DFT results

MEAM (force field) gives Ni4Co2FeMn (Pmm2) a shear modulus (Hill average) of 80.75 GPa, a Young's modulus (Hill average) of 211.7 GPa, a Poisson's ratio (Hill average) of 0.311, a longitudinal speed of sound in a polycrystal of 5.868 km/s, a transverse speed of sound in a polycrystal of 3.073 km/s and an elastic Debye temperature of 456.7 K.

PBEsol predicts that ordered Mg0.5Zn0.5O (Pmn21) (-2% biaxial strain in the (001) plane) has a hole mass (harmonic mean over directions) of 0.845 m_e, an energy relative to the unstrained cell of 6.448 meV/atom and a mean in-plane stress, positive in tension of -4.258 GPa.

PBEsol gives GeSn2N4 (P21/m) (+2% uniaxial strain along [001], other dimensions held) (remark: doubtful) a hole mass (harmonic mean over directions) of 3.883 m_e.

HSE06@PBE predicts that CdZnS2 (P3m1) (-3% biaxial strain in the (11-20) plane) has a calculated smallest direct gap of 2.475 eV.

HSE06@PBE gives LiNbO3-type ZnGeO3 (R3c) (-1% biaxial strain in the (0001) plane) a calculated smallest direct gap of 3.598 eV.

SCAN gives Mo2WNbSi8 (I-4m2) a density of states within about 0.4 eV of the Fermi level of 0.229 states/eV per atom.

LDA gives a sheet of ZrTiSn2S8 (-3% biaxial strain in its plane) an energy relative to the unstrained cell of 20.68 meV/atom and a mean in-plane stress, positive in tension of -3.228 N/m.

LAK predicts that Al2ZnGeO6 (P-6m2) (at 1.5 GPa) has a calculated band gap of 0.00 eV.